Computed values

A surface Hf atom (bonded to 6 O, and to C of the adsorbate; 1.4 Å below the adsorbate-free surface's top heavy atom) beside intact adsorbed Ru(EtCp)2 on clean m-HfO2(-111) (coverage 0.76 per nm²) was studied in r2SCAN ΔSCF on r2SCAN+rVV10 geometries (remark: its lab check passed, but had no case like this; less sure for a transition metal in a compound), where its Hf 4f7/2 BE shift from the substrate signal equals 0.05 eV, its initial-state contribution to the substrate-referenced hafnium 4f7/2 binding-energy shift equals 0.12 eV and its ΔBE_final(Hf 4f7/2) vs. substrate peak equals -0.07 eV.